DFT results

DD-PBE0 run on tetragonal Ba1 H1 Lu1 Te2 (space group P4/mmm) finished: calculated energy band gap = 1.5 eV
HSE06 run on hexagonal Co3 W1 (space group P-6m2) (remark: doubtful: it relaxed to a cell whose proportions differ from the given one's by over 8%) finished: calculated energy band gap = 0.0 eV
LDA run on rhombohedral Ga1 In1 O6 Sc1 Ti1 (space group R3), lattice fixed to that of ScInGaCrO6 finished: calculated energy band gap = 0.0 eV
TASK run on monoclinic Mg6 Se1 Te5 (space group C2/m), -1.2% uniaxial deformation along [010] finished: calculated energy band gap = 2.3 eV